Task: estimate the SevenNet-l3i5+D3(BJ) (machine-learned potential) result for orthorhombic SnMgO2 (Pmm2).
Answer: formation energy from the elements -1.81 eV/atom

Q: What does WC give for orthorhombic VTaN2 (Pmm2)?
A: The density of electronic states g(E) within roughly 0.2 eV on either side of the Fermi level is 0.099 states/eV per atom.

Task: estimate the DFT-PBEsol result for tetragonal InSb (P4/mmm).
Answer: a 3.060 Å, lattice constant c 5.997 Å, density 6.997 g/cm^3, mean nearest-neighbor separation 2.998 Å, min. In–1NN distance 2.998 Å and distance from indium to the furthest atom in its first coordination sphere 3.060 Å
As measured, InSb (zincblende, F-43m) has a density of 5780 kg/m³ (298 K).

Task: estimate the SCAN result for monoclinic Sn4Au2NiCo (C2/m).
Answer: density of electronic states g(E) within roughly 0.2 eV on either side of the Fermi level 0.458 states/eV per atom

Task: estimate the SevenNet-0+D3(BJ) (machine-learned potential) result for rhombohedral AlCr2VO6 (R3) (remark: not the ground state).
Answer: cell volume per atom 9.9 Å³/atom

Q: What does DFT (r2SCAN) give for a sheet of NbWZrS6?
A: The density of electronic states g(E) within roughly 0.2 eV on either side of the Fermi level is 0.433 states/eV per atom.

Task: estimate the DFT-PBEsol result for monoclinic ordered In0.5Al0.5P0.25As0.75 (Cm).
Answer: min. P–1NN distance 2.416 Å and distance from phosphorus to the furthest atom in its first coordination sphere 2.560 Å

Task: estimate the PBE+D3(BJ) result for TiMo2PtS8 (P3m1) (-1% biaxial strain in the (0001) plane).
Answer: out-of-plane strain normal to (0001) 0.508 %

Q: What does hybrid DFT (HSE06) give for rhombohedral TiSc2SrO6 (R3)?
A: The calculated VBM–CBM gap is 5.19 eV.

Q: What does DFT-PBEsol give for CuSnF6 (R-3) (+2% uniaxial strain along [0001])?
A: The magnetic moment per atom is 0.12 μB per atom.

Task: estimate the MACE-MPA-0 (machine-learned potential) result for trigonal CrMo2WN4 (P3m1) (-1% biaxial strain parallel to (0001)).
Answer: E_strained − E_unstrained 4.617 meV/atom and ⟨σ∥⟩ (tension positive) -7.854 GPa

Q: What does SevenNet-l3i5 (machine-learned potential) give for trigonal ordered Hg0.5Zn0.5Se (P3m1) (+1% [0001] uniaxial strain)?
A: The E_strained − E_unstrained is 0.589 meV/atom and the uniaxial stress σ (positive in tension) is 0.697 GPa.